Simulation summary

Within DFT-r2SCAN, an interstitial Pd atom (Pdᵢ) in orthorhombic Si₂CN₄ (No. 41) is found to have a nearest-neighbour distance dNN of Pd (neighbour: N), charge +2 of 2.09 angstrom, a nearest-neighbour distance dNN of Pd (neighbour: N), charge +1 of 2.19 angstrom, a nearest-neighbour distance dNN of Pd (neighbour: C), charge 0 of 2.07 angstrom, a nearest-neighbour distance dNN of Pd (neighbour: C), charge -1 of 2.11 angstrom and a nearest-neighbour distance dNN of Pd (neighbour: C), charge -2 of 2.05 angstrom.

Within DFT-r2SCAN, Pd on the Al site (Pd_Al) in monoclinic ordered In₀.₁₂₅Al₀.₈₇₅N (No. 8) (chemically ordered alloy, 2a site, 4 N neighbors, mean bond length 1.91 Å) is found to have a nearest-neighbour distance dNN of Pd (neighbour: N), charge +2 of 2.00 angstrom, a distance of the Pd atom from the lattice site, charge +2 of 0.01 angstrom, a nearest-neighbour distance dNN of Pd (neighbour: N), charge +1 of 2.02 angstrom, a distance of the Pd atom from the lattice site, charge +1 of 0.02 angstrom, a nearest-neighbour distance dNN of Pd (neighbour: N), charge 0 of 2.12 angstrom and a distance of the Pd atom from the lattice site, charge 0 of 0.04 angstrom.